Calculated properties

WO₂Cl₂* + H* → WO₂Cl* + HCl* on W(110) by harmonic transition-state theory on r2SCAN+rVV10//rev-vdW-DF2 (remark: the same calculation in rev-vdW-DF2 missed its lab check on barriers; probably too high; no saddle, and the path may rise further) -> lg(k_rev/s⁻¹) at 300 °C, site-normalised, unit coverages 9.0
ZnInGaO₄ (indium gallium zinc oxide) (space group R3m, no. 160), Nᵢ, dopant-favourable growth limit, μ_N − μ_N(elemental) = -1.03 eV by r2SCAN with HSE06 band edges (remark: a lower state may be missing; not checked against measurements) -> energy of formation for net charge +2 with the electron chemical potential at the VBM 2.05 eV, energy of formation for net charge +1 with the electron chemical potential at the VBM 3.12 eV, energy of formation for net charge 0 with the electron chemical potential at the VBM 5.33 eV, energy of formation for net charge -1 with the electron chemical potential at the VBM 8.79 eV, formation energy with the Fermi level at midgap 4.64 eV
thermal ALD of Rh on Rh(111) from Rh(MeCp)(chd), then (CH3)3CNH2, doses: 10 Pa for 2 s then 100 Pa for 10 s, with 5 s purges, chd: 1,3-cyclohexadiene by a mean-field microkinetic model on RPBE//rev-vdW-DF2 (worse than guessing on published processes) (remark: this model missed its lab check; the model has no sink for the precursor's carbon, so any that stays limits growth; no growth of Rh; that may be false, as this functional puts deposition too far uphill) -> net Rh growth per cycle at 100 °C 0.00 atoms/nm², net Rh growth per cycle at 200 °C 0.00 atoms/nm², net Rh growth per cycle at 300 °C 0.00 atoms/nm²
Si(110) with a monolayer of H (one on each outermost Si atom), etch step H2O2(g) → H2O (near the surface, with no covalent bond to it) + O (on the site's own Si and its neighbour Si), with the surface's Si-Si parted (the first reaction of H2O2 near the Si-Si back bond of (*Si)(*SiH)2Si(OH)), 1.25 nm² surface cell by r2SCAN+rVV10 (remark: not checked against measurements) -> adsorption energy E_ads before reaction (negative = exothermic) -0.42 eV, energy of reaction (infinitely separated reactants to product) -5.30 eV
rutile germanium dioxide, V_O, charge +1, spin 1/2, about C2v symmetry, nucleus: Ge with 6 O at 1.87 to 1.95 Å, 3.41 Å from the atom with the most spin by DD-PBE0 on HSE06 geometries (remark: this charge is never the stable one) -> germanium-73 quadrupole coupling constant (QCC) 18.1 MHz, atomic spin population (Voronoi partitioning) 0.018 electrons
gaseous [InI3]2, name: indium triiodide dimer by PBE0-D3(BJ)//ωB97X-D3(BJ) (remark: not checked against measurements; probably a little low, as the bonds to iodine come out too short) -> vertical electron affinity (VEA) 1.72 eV, vertical detachment energy (VDE) of the anion 3.61 eV
Se-doped GaN (P63mc, 1.39% of N sites substituted, 6.1×10²⁰ cm⁻³), periodic impurity array (q = 0), undoped r2SCAN latt. params., site sym. 3m by DFT-r2SCAN (remark: not checked against measurements) -> mean NN distance dNN of Se 2.322 Å, shortest bond length around Se 2.317 Å, maximum nearest-neighbor (NN) distance d_max of Se 2.337 Å, distance of Se from the ideal lattice position 0.04 Å, mean undoped-host bond length at the substitution site 1.948 Å
WSi₂ (tungsten disilicide) (space group I4/mmm, no. 139), Ru_Si, chemical potentials bounded by the elemental phases or spontaneous vacancy formation, competing compounds not considered by optB86b-vdW on r2SCAN geometries (remark: not checked against measurements; may not be converged with the cell's size) -> E_sol(Ru), W-rich, μ_Ru = E_bulk(Ru) 2.48 eV, E_sol(Ru), Si-rich, μ_Ru = E_bulk(Ru) 2.94 eV
Mo deposition on an Mo(321) substrate by thermal ALD with sequential exposures to MoOCl₄ and then NH₃, doses: 10 Pa for 2 s then 100 Pa for 10 s, with 5 s purges by a mean-field microkinetic model on RPBE//rev-vdW-DF2 (worse than guessing on published processes) (remark: this model missed its lab check; every site acts as a step edge in the model; saturation is unsure, as dense layers rebuild the surface; etching; that may be false, as this functional puts deposition too far uphill; etching may be this functional's error) -> net Mo growth per cycle at 200 °C -1.4 atoms/nm², net Mo growth per cycle at 300 °C -3.8 atoms/nm², net Mo growth per cycle at 400 °C -32000 atoms/nm²
Al-substituted Pbca ZrO₂ (antipolar orthorhombic), Al/(all cations) = 6.25%, compensating O vacancy site fraction = 1.56%, epitaxially strained to the (111) plane of the polar phase at -1% biaxial strain, in its own lowest-energy orientation, single Zr₃₀Al₂O₆₃ SQS by DFT (LDA) (remark: not checked against measurements) -> calculated band-gap energy (counting any defect levels) 3.71 eV
gaseous ZrCp2Cl2⁻, doublet, anion of: dichlorobis(cyclopentadienyl)zirconium by ωB97X-D3(BJ) -> smallest zirconium–carbon internuclear separation (central atom to ligand) 2.460 Å, longest center-to-ligand Zr–C distance 2.554 Å, distance from central Zr to ligand Cl 2.548 Å, ∠Cl–Zr–Cl 88 °, Cl–Zr–Ct angle (Ct = cyclopentadienyl centroid) 107 °, θ(Cp-Zr-Cp) 132 °
monoclinic gallium oxide, Fe_Ga, charge 0, spin 5/2, on the Ga site with 6 O at a mean 2.00 Å, about Cs symmetry, nucleus: Ga with 4 O at 1.83 to 1.86 Å, 3.3 Å from the atom with the most spin, mean of 2 alike by DD-PBE0 on HSE06 geometries -> e²qQ/h for ⁶⁹Ga 14.3 MHz, atomic spin population (Voronoi partitioning) 0.005 electrons
isolated B⁰–Fe⁰ atom pair, lowest-energy spin-unrestricted solution found by scalar-relativistic LDA (remark: unlike r2SCAN's) -> net unpaired electron count at an internuclear distance of 1.4 Å 1
the gas-phase reaction Sn(OMe)4 → Sn(OMe)3 + OMe by a collision-limit estimate on ωB97M-V//PBE0-D3(BJ) (remark: not checked against measurements) -> common logarithm of an upper bound on the high-pressure-limit rate constant in s⁻¹ at 200 °C -13.7, common logarithm of an upper bound on the high-pressure-limit rate constant in s⁻¹ at 300 °C -7.9, common logarithm of an upper bound on the high-pressure-limit rate constant in s⁻¹ at 400 °C -3.9
mono-Cl-terminated Ge(100)-(2×1) (one Cl bonded to each dimer atom), etch step Cl2(g) → Cl (on its neighbour Ge) + Cl (on the site's own Ge), with the surface's Ge-Ge (the named bond) parted (the first reaction of Cl2 near the Ge-Ge back bond of (*Ge)2GeCl2; once the site has reacted with 1 Cl2), 1.28 nm² surface cell by r2SCAN+rVV10 (remark: this method missed its lab check on barriers; another bond may react more easily; includes the strain of a crowded layer) -> activation energy from the adsorbed state 0.41 eV, transition-state energy relative to the separated reactants 0.19 eV, reverse activation barrier, Ea,rev 2.44 eV, overall energy barrier (largest energy rise from any state to any later state) 0.41 eV
β-Si₃N₄(0001) surface with 6.0 OH groups and 6.0 NH groups per nm², etch step (*N)2(*NH)SiF + HF(g) + HF(g) → (*N)(*NH)SiF2 + *NH + HF(g) (HF breaking the Si-N back bond (to *N), with a second HF as the proton's relay), 1.50 nm² surface cell by transition-state theory on HSE06-D3(BJ)//r2SCAN+rVV10 with a ωB97M-V cluster correction (remark: r2SCAN+rVV10 missed its lab check on barriers; the surface is metastable, as it has a lower form) -> decadic logarithm of the barrier-crossing rate constant in s⁻¹ from the adsorbed state at 25 °C -6.7, decadic logarithm of the barrier-crossing rate constant in s⁻¹ from the adsorbed state at 250 °C 1.3, decadic logarithm of the barrier-crossing rate constant in s⁻¹ from the adsorbed state at 600 °C 5.5